{"formula": "CCHCHCCHC(ads) on O-precovered Ru(0001) with an O areal density of 9.8 × 10^14 cm⁻²", "case": "supercell area of 1.02 nm²", "xc": "rev-vdW-DF2", "shortest C–Ru bond length between adsorbate and surface [angstrom]": 1.98, "longest intra-adsorbate C-C bond length [angstrom]": 1.46, "longest C-H bond length in the adsorbate [angstrom]": 1.10}